First-principles data

Within RPBE, RuSi (space group Pm$\bar{3}$m) (in tension along [110], other stresses relaxed) (remark: the same calculation in r2SCAN missed its lab check; in r2SCAN an instability sets in before the peak) is found to have an ideal tensile strength σ$_{ideal}$ at the first Cauchy stress maximum of 28.7 GPa.

An ordered alloy with In on 1 of 16 Si sites in Si (space group Fd-3m) (neutral Si15In cell of symmetry F-43m, in tension along [111], other stresses relaxed) was studied in DFT-PBEsol (remark: not checked against measurements; earlier instabilities weren't tested), where its ideal tensile strength σ$_{ideal}$ at the first Cauchy stress maximum equals 16.7 GPa, its engineering strain corresponding to the ideal tensile strength equals 17.5 % and its relative change in theoretical tensile strength σ$_{th}$ vs. the pure host equals -17.4 %.

Within HSE06 on r²SCAN geometries, a periodically ordered alloy containing 1 C_As per 8 As lattice sites in GaAs (space group F$\bar{4}$3m) (neutral Ga8As7C cell of symmetry F-43m, in tension along [111], other stresses relaxed) (remark: not checked against measurements; a rough estimate, from a coarse k-mesh; earlier instabilities weren't tested) is found to have a theoretical tensile strength (estimated at the strain of the r2SCAN stress peak) of 11.8 GPa.

Within DFT-PBEsol, the fcc Cu Σ5(310)[001] symmetric tilt grain boundary with substitutional Pb (one Pb atom per 0.20 nm² of boundary, pulled along its normal at 0 K with the lateral lattice held, 40-site bicrystal 3.6 Å across at its narrowest with boundaries 12 Å apart) (remark: not checked against measurements; usually a few % past an instability) is found to have an ideal strength in tension, taken as the highest normal stress of 12.9 GPa.